Q: What does mBJ give for rhombohedral FeBiO3 [R3c] (at 7.5 GPa)?
A: The net moment is 0.00 μB per atom.
When FeBiO3 (perovskite) is measured, the saturation moment per atom is 0.01 μB (in a saturating field, 5 K, weak ferromagnetism of canted antiferromagnet, epitaxial film, SQUID magnetometry).